formula; symmetry; method; mean Ca–neighbor distance (15 nearest neighbors) [Å]
InPd2Ca2; #15; r²SCAN; 3.416